HSE06 hybrid DFT gives the (11-20) surface of ScAuGa in P63/mmc (6.6 Å film) an E_vac − EF of 4.53 eV.